Ga1 Sb1 Te1 [Pnma, #62] was studied in r2SCAN+rVV10, where its modulus of elasticity in shear equals 21 GPa and its Young's modulus equals 50 GPa.
Within r2SCAN+rVV10, Bi1 Ge1 Te3 [R3m, #160] is found to have a modulus of elasticity in shear of 5 GPa and a Young's modulus of 14 GPa.
Within r2SCAN+rVV10, cadmium aluminum telluride (Cd5Al2Te8) [I-4m2, #119] is found to have a modulus of elasticity in shear of 15 GPa and a Young's modulus of 40 GPa.
Within PBEsol, lanthanum ruthenium silicide (LaRuSi3) [I4mm, #107] is found to have a modulus of elasticity in shear of 67 GPa and a Young's modulus of 171 GPa.
Within r2SCAN, SrTiSi2O7 [Cmcm] is found to have a modulus of elasticity in shear of 50 GPa and a Young's modulus of 130 GPa.
the Mg-Mn-Ni compound Mg3MnNi2 [Fd-3m, #227] was studied in r2SCAN, where its modulus of elasticity in shear equals 50 GPa and its Young's modulus equals 122 GPa.
Within r2SCAN+U, copper magnesium vanadium oxide (CuMgV2O7) [P2/c, #13] is found to have a modulus of elasticity in shear of 36 GPa and a Young's modulus of 95 GPa.
the Sc-Ir-Al compound Sc2Ir3Al [Cmmm, #65] was studied in r2SCAN, where its modulus of elasticity in shear equals 101 GPa and its Young's modulus equals 260 GPa.
Within PBEsol, zirconium tantalum carbide (Zr4TaC4) [I4/m, #87] is found to have a modulus of elasticity in shear of 133 GPa and a Young's modulus of 328 GPa.
Within r2SCAN+D4, 1T-ZrS2 [P-3m1] is found to have a modulus of elasticity in shear of 23 GPa and a Young's modulus of 57 GPa.
calcium bismuth oxide (Ca3BiO6) [R-3, #148] was studied in r2SCAN, where its modulus of elasticity in shear equals 22 GPa and its Young's modulus equals 61 GPa.
hafnium zirconium oxide (HfZrO) [Pmn21, #31] was studied in r2SCAN, where its modulus of elasticity in shear equals 111 GPa and its Young's modulus equals 275 GPa.
Within r2SCAN, samarium tantalum nitride (SmTaN2) [Pnma, #62] is found to have a modulus of elasticity in shear of 140 GPa and a Young's modulus of 348 GPa.
Gd2 O1 Se2 [Pnma, #62] was studied in r2SCAN, where its modulus of elasticity in shear equals 31 GPa and its Young's modulus equals 82 GPa.
Within r2SCAN, the Ti-W compound TiW5 [Cmmm, #65] is found to have a modulus of elasticity in shear of 111 GPa and a Young's modulus of 293 GPa.
scandium nickel germanide (Sc2NiGe) [P21/m, #11] was studied in r2SCAN, where its modulus of elasticity in shear equals 56 GPa and its Young's modulus equals 142 GPa.
the Li-Pt-Al compound LiPtAl2 [Fm-3m, #225] was studied in r2SCAN, where its modulus of elasticity in shear equals 70 GPa and its Young's modulus equals 180 GPa.
YCo2B2 [I4/mmm] was studied in r2SCAN, where its modulus of elasticity in shear equals 114 GPa and its Young's modulus equals 275 GPa.
Within r2SCAN+rVV10, lithium palladium antimonide (Li3Pd4Sb) [I4/mmm, #139] is found to have a modulus of elasticity in shear of 30 GPa and a Young's modulus of 83 GPa.
palladium aluminum silicide (Pd14AlSi) [P4/mmm, #123] was studied in r2SCAN, where its modulus of elasticity in shear equals 31 GPa and its Young's modulus equals 88 GPa.
Within r2SCAN, barium yttrium gallium telluride (Ba2YGaTe5) [Cmc21, #36] is found to have a modulus of elasticity in shear of 15 GPa and a Young's modulus of 40 GPa.
Within r2SCAN+rVV10, sodium tin sulfide (NaSnS2) [R-3m, #166] is found to have a modulus of elasticity in shear of 28 GPa and a Young's modulus of 70 GPa.
DyNi4P2 [P42/mnm] was studied in r2SCAN, where its modulus of elasticity in shear equals 85 GPa and its Young's modulus equals 221 GPa.
Sc4OsPt3 [Im-3m] was studied in r2SCAN, where its modulus of elasticity in shear equals 47 GPa and its Young's modulus equals 128 GPa.